Q: What does r²SCAN+D3(BJ) give for Zr2S3Te (space group P3m1, #156) (in the Pt2S3Te lattice) (remark: without LO-TO splitting)?
A: The highest zone-center phonon is 373 cm-1.

Q: What does PBEsol give for La2Y2Ge2O (space group I4/mmm, #139) (remark: without LO-TO splitting)?
A: The highest zone-center phonon is 446 cm-1.

Q: What does r²SCAN+D3(BJ) give for VCdI4 (space group C2/m, #12) (remark: without LO-TO splitting)?
A: The highest zone-center phonon is 201 cm-1.

Task: estimate the LDA result for SrHOI (space group P63mc, #186) (under 6 GPa pressure) (remark: without LO-TO splitting).
Answer: highest zone-center phonon 3536 cm-1

Q: What does r²SCAN give for Cs2MoOBr5 (space group I4mm) (-3% biaxial strain in the (001) plane) (remark: without LO-TO splitting)?
A: The highest zone-center phonon is 974 cm-1.

Q: What does Hartree-Fock give for MgZnCdBeSe4 (space group I-4, #82) (remark: without LO-TO splitting)?
A: The highest zone-center phonon is 430 cm-1.

Q: What does r²SCAN give for HgSc2SeTe3 (space group P1, #1) (remark: without LO-TO splitting)?
A: The highest zone-center phonon is 276 cm-1.

Task: estimate the PBEsol result for Ca2OSe (space group I-42d, #122) (remark: without LO-TO splitting).
Answer: highest zone-center phonon 429 cm-1

Q: What does r²SCAN give for Ga3N2P (space group I-4m2, #119) (remark: without LO-TO splitting)?
A: The highest zone-center phonon is 599 cm-1.

Q: What does HSE06 give for Pb4HgS5 (space group R-3m, #166) (remark: without LO-TO splitting)?
A: The highest zone-center phonon is 243 cm-1.

Q: What does PET-MAD-S 1.6 (machine-learned potential) give for CsRbCd2P2 (space group P4mm, #99) (remark: without LO-TO splitting)?
A: The highest zone-center phonon is 238 cm-1.

Task: estimate the r²SCAN result for CuCo2Al3 (space group P4/mmm, #123) (in the AgCo2Al3 lattice) (remark: without LO-TO splitting).
Answer: highest zone-center phonon 339 cm-1

Task: estimate the MACE-MPA-0 (machine-learned potential) result for IrPt4 (space group I4/m, #87) (-1% strain applied along the [110] axis) (remark: without LO-TO splitting).
Answer: highest zone-center phonon 163 cm-1

Task: estimate the MACE-MPA-0 (machine-learned potential) result for AgCuGa2O4 (space group P-6m2, #187) (under 4.5 GPa pressure) (remark: without LO-TO splitting).
Answer: highest zone-center phonon 687 cm-1

Task: estimate the PBEsol result for Ga2Te5 (space group I4/m) (-1.2% uniaxial strain along [001]) (remark: without LO-TO splitting).
Answer: highest zone-center phonon 229 cm-1

Task: estimate the r²SCAN result for CdHg2Zn2Se5 (space group R3m) (+1.2% biaxial strain in the (0001) plane) (remark: without LO-TO splitting).
Answer: highest zone-center phonon 221 cm-1

Q: What does rVV10 give for YSeI (space group Pmmn, #59) (remark: without LO-TO splitting)?
A: The highest zone-center phonon is 193 cm-1.

Q: What does PBEsol give for MgZn3Te4 (space group R3m) (remark: without LO-TO splitting)?
A: The highest zone-center phonon is 281 cm-1.

Task: estimate the PET-OMAD-S (machine-learned potential) result for Rb3TeF (space group Pm-3m, #221) (remark: without LO-TO splitting).
Answer: highest zone-center phonon 173 cm-1

Q: What does PBEsol give for Mg2AuAl3 (space group R-3m, #166) (remark: without LO-TO splitting)?
A: The highest zone-center phonon is 431 cm-1.

Q: What does PET-MAD-S 1.6+D3(BJ) (machine-learned potential) give for In7AlSb8 (space group R3m, #160) (remark: without LO-TO splitting)?
A: The highest zone-center phonon is 312 cm-1.

Task: estimate the MACE-MPA-0 (machine-learned potential) result for VGa (space group Cmcm, #63) (in the TaGa lattice) (remark: without LO-TO splitting).
Answer: highest zone-center phonon 205 cm-1

Q: What does MACE-MPA-0 (machine-learned potential) give for Cd2Zn2S3Te (space group R3m, #160) (ε_biax = -1% in the (0001) plane) (remark: without LO-TO splitting)?
A: The highest zone-center phonon is 301 cm-1.

Q: What does HSE06 give for Cs4RbCuO2Te (space group P4/mmm, #123) (+2.25% [110]/[001] shear strain) (remark: without LO-TO splitting)?
A: The highest zone-center phonon is 603 cm-1.